Formula	Symmetry	System	Theory	Remark	Result
an adlayer of atomic I on N/Ti-terminated TiN(100)	-	1.07 nm² cell	rev-vdW-DF2	not checked against measurements	average formation energy per adsorbate at a coverage of 6.5 nm⁻², relative to gas-phase I2 -1.40 eV; average formation energy per adsorbate at a coverage of 7.5 nm⁻², relative to gas-phase I2 -1.29 eV; average formation energy per adsorbate at a coverage of 8.4 nm⁻², relative to gas-phase I2 -1.16 eV
amorphous Ta₂O₅ with 4.7 OH per 100 Å² of surface	-	reaction O-H* + Ru(C6H6)(chd) → O-Ru(C6H6)(chd·H)* (Ru(C6H6)(chd) = (benzene)(1,3-cyclohexadiene)ruthenium), A = 1.27 nm², P = 10 Pa	transition-state theory on ωB97M-V//r2SCAN+rVV10	r2SCAN+rVV10 missed its lab check on sticking probabilities; a lower path may exist; one patch of a glass that a learned potential made; the slab has a lower form	Arrhenius activation energy of the reaction from the adsorbed state at 250 °C 0.61 eV; base-10 logarithm of the unimolecular rate constant from the adsorbed state in s⁻¹ at 250 °C 6.6; log10 of the forward rate per site in s⁻¹ at 250 °C, ignoring the reverse reaction 4.0
AlCl₃ on GaN(0001) carrying F at a 3:4 ratio to the top Ga atoms	-	coverage 0.95 per nm², reacted: split into AlCl2 (on F and Ga) and Cl (on Ga), 1 Al-Cl bond opened	ωB97M-V//r2SCAN+rVV10	not checked against measurements; the slab has an unscreened polarization field; counts from the monomer, though the vapour can be largely dimers; other products may be lower	reactive adsorption energy from the gas (negative if exothermic) -3.79 eV
ε-Au₃In	-	geometry optimized at the r²SCAN level, axis convention a < c < b	r2SCAN + spin-orbit coupling + Boltzmann transport with a constant mean free path	not checked against measurements	three-axis-averaged transverse orbital Δρ/ρ(0) at Bℓ = 100 T nm (ℓ the mean free path) 2.5 %; three-axis-averaged transverse orbital Δρ/ρ(0) at Bℓ = 1000 T nm (ℓ the mean free path) 53 %; ordinary (orbital) longitudinal magnetoresistance averaged over three axes at a field–mean-free-path product of 100 T nm 1.0 %; ordinary (orbital) longitudinal magnetoresistance averaged over three axes at a field–mean-free-path product of 1000 T nm 17 %
hydrogenated amorphous silicon, with 10% H (modelled as H12Si108)	-	reaction Si-H + H2O → Si-OH + H2 of one molecule with one Si-H bond, at one 1.49 Å bond picked as typical, with the attacked Si bonded to H at 1.49, H at 1.49, Si at 2.34 and Si at 2.36 Å, and the leaving H to 1 Si	rev-vdW-DF2 on r2SCAN+rVV10 geometries	not checked against measurements; a learned potential made the glass; some cells of the glass have a lower form	relative energy ΔE of the reactant complex (free gas + empty glass = 0) 0.52 eV
gas-phase reaction GaCl2(OiPr) → GaCl(OiPr) + Cl	-	-	PBE0-D3(BJ)	-	length of the Ga-Cl bond to the dissociating ligand before dissociation 2.118 angstrom; total Wiberg-Mayer bond order to the dissociating ligand 0.96; relaxed force constant of the bond that breaks 251 N/m; QTAIM charge of the leaving ligand in the reactant -0.57 e; non-ZPE-corrected dissociation energy to fragments in their unrelaxed geometries 415 kJ/mol
amorphous AlOF	-	ligand transfer F* + SiCl4 → Cl* + SiFCl3, which hands Cl to a top Al atom (originally bonded to 4 F and 2 O), 1.39 nm² cell	r2SCAN+rVV10	one site of one small amorphous model; the starting site has a lower form	bond distance of the new Cl–Al bond in the final state 2.60 angstrom
amorphous HfAl2O5	-	one He atom, at one cell's bottleneck, in a ring of 4 Al, 2 Hf and 6 O atoms, centred 1.55 Å from the nearest atom of the undisturbed glass, closest contact He to O 2.06 Å, at the transition state	r2SCAN+rVV10	a learned potential made the glass	Bader atomic charge Q(He) -0.04 e; maximum atomic displacement of the glass 0.51 angstrom; ΔE_strain of the amorphous host 0.42 eV
amorphous Ga-Zn mixed oxide with a molar Ga-to-Zn ratio of 5:1	-	Ga atom (bonded to 4 O; to 5 O without the defect; 2.61 Å from the defect) at interstitial H (charge -1; as a hydroxyl; nearest metals Ga at 2.5 Å, Ga at 2.6 Å, Ga at 2.6 Å, Ga at 2.7 Å and Ga at 2.8 Å)	LAK on r2SCAN geometries	such values missed their lab check; a learned potential made the glass; metals trap two of the electrons, and in HSE06 such forms are almost never as stable as charge +1	⁷¹Ga quadrupolar coupling constant C_Q -20.3 MHz
hydroxylated MgO(111), with 13.1 bridging OH per nm²	-	gain peak (mostly the O-H stretch of weakly hydrogen-bonded OH bonded to three Mg) in the infrared difference spectrum (after less before, reacting groups only, field normal to the surface, 20 cm-1 line width) of the step O-H* + MoO2Cl2 → O-MoO2Cl* + HCl, A_cell = 0.9 nm²	r2SCAN+rVV10	such values missed their lab check in r2SCAN+rVV10; the product may have lower forms	harmonic frequency 3782 1/cm
Ca and Zr co-doped wurtzite AlN (8.33% and 8.33% of cation sites, respectively)	-	(0001) film, +1% biaxial strain, one Al₄₀Ca₄Zr₄N₄₈ SQS	HSE06 on r2SCAN+rVV10 geometries	this method missed its lab check	calculated E_gap (counting any defect levels) 3.45 eV
gas-phase reaction Sr(C5Me5)2 + H2O → Sr(C5Me5)(OH) + C5Me5H	-	-	PBE0-D3(BJ)	not checked against measurements	reaction enthalpy ΔH_r at T = 298 K 47.5 kJ/mol; reaction entropy at 298 K and 1 bar 26 J/(mol K)
CaPdSn₂	Cmcm	geometry optimized at the r²SCAN level, axis convention a < c < b	HSE06 + Boltzmann transport with a constant relaxation time	the same calculation in r2SCAN missed its lab check on Hall coefficients for a constant mean free path; a component's sign depends on the scattering that is assumed	weak-field ordinary Hall coefficient at 295 K with the magnetic field along the a axis 1.78 ×10⁻¹⁰ m³/C; 295 K ordinary Hall coeff. (low field, B along b, − for electrons, + for holes) 3.77 ×10⁻¹⁰ m³/C; normal Hall coefficient at 295 K in a weak magnetic field parallel to c (negative for n-type conduction) 4.53 ×10⁻¹⁰ m³/C; direction-averaged ordinary low-field Hall coefficient R_H at 295 K (negative for electrons) 3.36 ×10⁻¹⁰ m³/C
Si₂Cl₆ on the unhydroxylated, clean rutile TiO₂(110) slab	-	adsorbed as the whole molecule, 0.87 per square nanometre	r2SCAN+rVV10	at best metastable, as a reacted form is lower in r2SCAN+rVV10	vacuum level shift ΔE_vac due to adsorption -0.64 eV
gas-phase reaction NiCp2 + HF → NiCpF + CpH	-	-	transition-state theory on ωB97M-V//PBE0-D3(BJ)	not checked against measurements; unsure, as CCSD(T) disagrees; the barrier from the reactants' complex may be much higher	log10 k_eff (s⁻¹) per molecule at 100 Pa co-reactant pressure and 200 °C -3.4; log10 k_eff (s⁻¹) per molecule at 100 Pa co-reactant pressure and 300 °C -2.1; log10 k_eff (s⁻¹) per molecule at 100 Pa co-reactant pressure and 400 °C -1.2
methylated a-SiO₂ representing SiOCH, with surface densities of 2.8 nm⁻² for Si-CH₃ and 1.4 nm⁻² for OH	-	reaction O-H* + Ru(tmm)(CO)3 → O-Ru(CO)3(tmm·H)* (Ru(tmm)(CO)3 = tricarbonyl(trimethylenemethane)ruthenium), slab cell with a surface area of 1.45 nm²	r2SCAN+rVV10	one patch of a glass that a learned potential made; the slab may have a lower form	r(H–C) for the bond formed, product structure 1.09 angstrom; r(Ru–O) for the bond formed, product structure 2.06 angstrom
reaction MoCp(CO)2(NO)* → MoCp(CO)2* + NO* on Mo(110) precovered with 1.1 (Cp) per nm²	-	lateral cell area: 1.75 nm²	harmonic transition-state theory on r2SCAN+rVV10//rev-vdW-DF2	the same calculation in rev-vdW-DF2 missed its lab check on clean surfaces' barriers; it may split as it lands; only an estimate, as no saddle converged; may be too fast, as any rise to the separated fragments isn't counted	log10 k_fwd (s⁻¹) at 200 °C 7.6; log10 k_fwd (s⁻¹) at 300 °C 8.6; log10 k_fwd (s⁻¹) at 400 °C 9.3
step TaHI₄* + H* → TaI₄* + H₂* on Al₃Ta(110) with Al termination	-	-	rev-vdW-DF2	this method missed its lab check	E_a relative to separately adsorbed reactants 1.13 eV
diamond cubic silicon	Fd-3m	C interstitial defect, net charge +1, 1 unpaired e⁻, 1E20 defects/cc, free-carrier scattering omitted	r2SCAN + T-matrix and Boltzmann transport	this method missed its lab check on dopants that give free carriers; leaves out scattering by the defect's spin or reorientation	⟨τ_ph-def⁻¹⟩ at 1 THz (IFC perturbation only) 0.37 ns⁻¹; ⟨τ_ph-def⁻¹⟩ at 1.5 THz (IFC perturbation only) 2.6 ns⁻¹; ⟨τ_ph-def⁻¹⟩ at 2 THz (IFC perturbation only) 15 ns⁻¹; ⟨τ_ph-def⁻¹⟩ at 3 THz (IFC perturbation only) 120 ns⁻¹; ⟨τ_ph-def⁻¹⟩ at 4 THz (IFC perturbation only) 100 ns⁻¹; ⟨τ_ph-def⁻¹⟩ at 6 THz (IFC perturbation only) 87 ns⁻¹
gas-phase reaction Al(CH3CH(CH3)O)(N(CH3)2)2 → Al(N(CH3)2)2(CH3CHO) + CH3	-	-	a collision-limit estimate on ωB97M-V//PBE0-D3(BJ) with Lindemann falloff	not checked against measurements	log10 of the upper-bound first-order rate constant (s⁻¹) at 300 °C under 100 Pa of N₂ -13.0
reaction Sc(N(CH3)2)2* → Sc(CH3NCH2)(N(CH3)2)* + H* on Al/Sc-terminated Al3Sc(111)	-	-	rev-vdW-DF2	this method missed its lab check	forward barrier E_a,fwd, referenced to the adsorbed reactant 0.82 eV
the gas-phase ligand exchange TiCl4 + Al(CH3)3 → Ti(CH3)Cl3 + Al(CH3)2Cl	-	-	ωB97X-D3(BJ)	-	Ti-C distance (new bond, first product) 2.01 angstrom; Ti–C Mayer bond order in the first product (new bond) 1.20; Hirshfeld charge of Ti in the first product 0.45 e; d(Al–Cl) of the new bond in the second product 2.11 angstrom; Mayer bond order (MBO) of the newly formed Al–Cl bond in the second product 1.14; Hirshfeld atomic charge of Al in the second reaction product 0.58 e
HF-induced splitting of Hf(OH)₃-OHf(OH)₃ (HfO₂ model cluster) at its Hf–O bond under aqueous conditions	-	3 extra explicit H2O, [etchant] = 1 M, incoming ligand coordinates to the metal first	ωB97M-V/C-PCM//B3LYP-D4	this method missed its lab check; includes the metal's uptake of water; the metal may hold too few waters; forms with a further bridge, which can be much lower, were left out	ΔG of the reactant complex vs. separated reactants (25 °C) -124.1 kJ/mol; Gibbs free energy of the first transition state (Hf-F bond formation) relative to the separated reactants at 25 °C -94.9 kJ/mol; G(intermediate) − G(separated reactants) at 25 °C (bond intact, new non-aqua ligand on the metal) -206.6 kJ/mol; ΔG(TS2, Hf–O cleavage + H transfer) vs. separated reactants at 25 °C -137.2 kJ/mol; G_rel of the product complex (25 °C, reference: infinitely separated reactants) -151.1 kJ/mol
Pt on Ta's site in amorphous Ta4N5	-	mean over sites	RPBE on r2SCAN geometries	not checked against measurements; a learned potential made the glass; some hops don't start from their lowest state; some hops differ from the host atom's; sites were chosen for an easy hop of the host's atom	attractive interaction energy with a neighbouring Ta vacancy (negative if repulsive) -0.29 eV
antipolar orthorhombic (Pbca) Hf₀.₅Zr₀.₅O₂ doped with 6.25 cat.% Y, charge-compensated by oxygen vacancies on 1.56% of the O sites	-	epitaxially strained to the (111) plane of the polar phase at -2% biaxial strain, in its own lowest-energy orientation, single Hf₁₅Zr₁₅Y₂O₆₃ SQS	r2SCAN+rVV10	-	cell volume normalised by the number of cation sites 32.90 Å3; average in-plane normal stress, (σ_1 + σ_2)/2, tension positive -8.0 GPa
cubic nickel diphosphide	Pa-3	-	rev-vdW-DF2	-	maximum phonon frequency without LO-TO splitting 476 1/cm; zero-point vibrational energy (ZPVE) 0.055 eV per atom; vibrational entropy S_vib(298 K), per mol f.u. 59.4 J/(mol K)
scandium-doped wurtzite AlN (41.7% of cation sites) with dopants filling consecutive basal planes in turn	-	relaxed lattice, Al₂₈Sc₂₀N₄₈ simulation cell	HSE06 hybrid DFT	this method missed its lab check	calculated E_gap (counting any defect levels) 4.59 eV
Ru(0001) with 4.0 Cl per nm² on its terrace	-	etch step *RuO3 + *Cl → RuO3Cl(g) (the Ru is an adatom, and takes Cl from the terrace), 1.01 nm² cell	rev-vdW-DF2//r2SCAN+rVV10	not checked against measurements; a higher saddle may lie on the way; a lower path may exist; a structure isn't fully relaxed	E_a 1.04 eV
gas-phase dissociative electron attachment e⁻ + AlHMe → AlMe + H⁻	-	-	r2SCAN-D4//ωB97X-D3(BJ)	not checked against measurements	0 K thermochemical threshold energy 1.52 eV
Mg-substituted ZnO in the layered hexagonal phase, kept flat, with Mg at 4.17% cation-site occupancy	-	cell and ions relaxed to zero stress, single Zn₄₆Mg₂O₄₈ SQS cell	GGA-PBEsol	not checked against measurements	unit-cell edge length a 3.414 angstrom; c 4.472 angstrom
amorphous Al₂O₃ with 7.2 OH per 100 Å² of surface	-	trimethylgallium adsorbed on a full inhibitor layer of aniline (bound by aniline + OH* → C6H6N* + H2O; 4.5 per nm²), slab cell with a surface area of 1.11 nm²	HSE06-D3(BJ)//r2SCAN+rVV10	not checked against measurements; one patch of a glass that a learned potential made; the slab has a lower form	molecular adsorption energy (negative if bound) -0.44 eV
NH₃-promoted Si–N hydrolysis of the silicon nitride model cluster Si(NH₂)₃-NHSiH₃ in water	-	extra explicit waters: 3, etchant: 1 M, mechanism: associative	ωB97M-V/SMD//B3LYP-D4	this method missed its lab check; the change with temperature is unreliable; ωB97M-V's Si-N barriers are far below those from measured etch rates	activation free energy at 80 °C (largest rise from the reactants or any earlier minimum) 82.9 kJ/mol; log₁₀(k_TST/s⁻¹) per bond (80 °C, [etchant] = 1 M) 0.6